Simulation summary

[PET-MAD-S 1.6 (machine-learned potential)] SrCaCd₄Bi₄ (P2/m), under biaxial strain of +1.5% in the (001) plane: energy relative to the unstrained cell = 2.946 meV/atom, mean in-plane stress, positive in tension = 0.970 GPa